Computed values

- aqueous oxidation of the Si-Si bond of SiH3-SiH3 (a cluster model of silicon) by H2O2 with H3O⁺, 3 further explicit waters, etchant at 1 mol/L, its parts already together, one-step oxidation: LC-ωPBE-D3(BJ)/SMD//B3LYP-D4 (remark: this method missed its lab check; the change with temperature is unreliable) log10 of the Eyring rate per bond in s⁻¹ (80 °C, 1 mol/L of preassociated etchant) -10.6
- aqueous cleavage of the Si-Si bond of SiH(OSiH3)(SiH3)-SiH3 (a cluster model of silicon's native oxide) by F⁻ with NH4⁺, 3 further explicit waters, etchant at 1 mol/L, its parts already together, associative path: ωB97M-V/C-PCM//B3LYP-D4 (remark: this method missed its lab check; the change with temperature is unreliable) log10 of the Eyring rate per bond in s⁻¹ (80 °C, 1 mol/L of preassociated etchant) 0.1
- aqueous cleavage of the Si-C bond of Si(OH)F2-CH2SiH3 (a cluster model of SiC or SiCO) by HF with H3O⁺, 3 further explicit waters, etchant at 1 mol/L, its parts already together, associative path: LC-ωPBE-D3(BJ)/SMD//B3LYP-D4 (remark: this method missed its lab check; the change with temperature is unreliable) log10 of the Eyring rate per bond in s⁻¹ (80 °C, 1 mol/L of preassociated etchant) -10.9
- hydrolytic cleavage of the silicon–nitrogen bond of the SiCN model compound SiF3-N(CH3)2 by H2O in an aqueous medium, 3 further explicit waters, in pure water, associative path: LC-ωPBE-D3(BJ)/SMD//B3LYP-D4 (remark: this method missed its lab check; the change with temperature is unreliable; ωB97M-V's Si-N barriers are far below those from measured etch rates) log10 of the Eyring rate per bond in s⁻¹ (80 °C, in pure water) 5.0, log10 of the Eyring rate per bond in s⁻¹ (160 °C, in pure water) 5.1
- Si–O bond-breaking reaction of the SiO2 model cluster SiF3-OSiH3 with AcOH in water, 3 further explicit waters, etchant at 1 mol/L, associative path: PBE0-D3(BJ)/SMD//B3LYP-D4 (remark: this method missed its lab check; the change with temperature is unreliable) log10 of the Eyring rate per bond in s⁻¹ (80 °C, 1 mol/L of etchant) 2.7
- F⁻-induced cleavage of the Si-C bond of SiF3-CH2NH2 in water (cluster model of an as-deposited or plasma-treated low-k film), 3 further explicit waters, etchant at 1 mol/L, associative path: r²SCAN-D4/SMD//B3LYP-D4 (remark: this method missed its lab check; the change with temperature is unreliable) log10 of the Eyring rate per bond in s⁻¹ (80 °C, 1 mol/L of etchant) -3.2
- water-mediated scission of the Si–O bond in the silicon model cluster Si(SiH3)3–OH in the aqueous phase, 3 further explicit waters, in pure water, associative path: LC-ωPBE-D3(BJ)/SMD//B3LYP-D4 (remark: this method missed its lab check; the change with temperature is unreliable) log10 of the Eyring rate per bond in s⁻¹ (80 °C, in pure water) -3.9, log10 of the Eyring rate per bond in s⁻¹ (160 °C, in pure water) -2.5
- aqueous cleavage of the Si-N bond of SiCl(OH)2-NHSiH3 (a cluster model of nitride with leftover Cl) by water (helped by NH3), 3 further explicit waters, etchant at 1 mol/L, associative path: ωB97M-V/C-PCM//B3LYP-D4 (remark: this method missed its lab check; the change with temperature is unreliable; ωB97M-V's Si-N barriers are far below those from measured etch rates) log10 of the Eyring rate per bond in s⁻¹ (80 °C, 1 mol/L of etchant) 1.3
- the aqueous cleavage of the Nb-N bond of NbO(OH)2-NHNbO(OH)2 (a cluster model of the oxidised surface of a nitride of Nb) by OH⁻, 3 further explicit waters, etchant at 1 mol/L, hydrolysis: LC-ωPBE-D3(BJ)/SMD//B3LYP-D4 (remark: this method missed its lab check; the change with temperature is unreliable; the metal has fewer neighbors than in many solids, so may react far more easily than its film; the metal may hold too few waters; ωB97M-V's barriers on metals are below measured ones; forms with a further bridge, which can be much lower, were left out) log10 of the Eyring rate per bond in s⁻¹ (80 °C, 1 mol/L of etchant) 9.0
- the aqueous cleavage of the Si-N bond of Si(OH)2F-NHSiH3 (a cluster model of silicon nitride) by F⁻ with NH4⁺, 3 further explicit waters, etchant at 1 mol/L, its parts already together, associative path: ωB97M-V/C-PCM//B3LYP-D4 (remark: this method missed its lab check; the change with temperature is unreliable; ωB97M-V's Si-N barriers are far below those from measured etch rates) log10 of the Eyring rate per bond in s⁻¹ (80 °C, 1 mol/L of preassociated etchant) 7.3
- HF2⁻-mediated Si–N bond breaking in the SiF3-N(SiH3)2 cluster model of silicon nitride in water, no further explicit waters, etchant at 1 mol/L, associative path: DLPNO-CCSD(T)/CBS//B3LYP-D4 plus ωB97M-V/SMD solvation (remark: this method missed its lab check; the change with temperature is unreliable; with so few waters the barrier may be far off; ωB97M-V's Si-N barriers are far below those from measured etch rates) log10 of the Eyring rate per bond in s⁻¹ (80 °C, 1 mol/L of etchant) 3.8
- aqueous cleavage of the Sn-O bond of Sn(OH)3-OSn(OH)2CH3 (a cluster model of a tin-oxo resist) by HF with H3O⁺, 3 further explicit waters, etchant at 1 mol/L, its parts already together, a path on which the metal first binds the new group: PBE0-D3(BJ)/SMD//B3LYP-D4 (remark: this method missed its lab check; the change with temperature is unreliable; the metal has fewer neighbors than in many solids, so may react far more easily than its film; the metal may hold too few waters; ωB97M-V's barriers on metals are below measured ones; forms with a further bridge, which can be much lower, were left out) log10 of the Eyring rate per bond in s⁻¹ (80 °C, 1 mol/L of preassociated etchant) 7.2
- aqueous-phase scission of the silicon–germanium bond in SiH2(GeH3)-GeH3 (a molecular model for SiGe) by the F⁻ ion, 2 further explicit waters, etchant at 1 mol/L, associative path: r²SCAN-D4/SMD//B3LYP-D4 (remark: this method missed its lab check; the change with temperature is unreliable; ωB97M-V's barriers for Ge and SiGe are far above those from measured etch rates) log10 of the Eyring rate per bond in s⁻¹ (80 °C, 1 mol/L of etchant) 2.7
- W-O bond breaking by NH3(aq) in WO3 modeled as a WO2(OH)-OWO2OH cluster, 3 further explicit waters, etchant at 1 mol/L, a path on which the metal first binds the new group: ωB97M-V/C-PCM//B3LYP-D4 (remark: this method missed its lab check; the change with temperature is unreliable; the metal has fewer neighbors than in many solids, so may react far more easily than its film; the metal may hold too few waters; ωB97M-V's barriers on metals are below measured ones; forms with a further bridge, which can be much lower, were left out) log10 of the Eyring rate per bond in s⁻¹ (80 °C, 1 mol/L of etchant) 5.1
- aqueous cleavage of the Si-O bond of SiF3-OAl(OH)3⁻ (a cluster model of a silicate of Al) by HF with H3O⁺, 3 further explicit waters, etchant at 1 mol/L, its parts already together, associative path: ωB97M-V/C-PCM//B3LYP-D4 (remark: this method missed its lab check; the change with temperature is unreliable; the metal has fewer neighbors than in many solids, so may react far more easily than its film; the metal may hold too few waters; forms with a further bridge, which can be much lower, were left out) log10 of the Eyring rate per bond in s⁻¹ (80 °C, 1 mol/L of preassociated etchant) 7.1
- HF/HCl cleavage of the Si-O bond in Si(OH)2F-OH in water, 3 further explicit waters, etchant at 1 mol/L, its parts already together, associative path: DLPNO-CCSD(T)/CBS//B3LYP-D4 plus ωB97M-V/SMD solvation (remark: this method missed its lab check; the change with temperature is unreliable) log10 of the Eyring rate per bond in s⁻¹ (80 °C, 1 mol/L of preassociated etchant) 4.2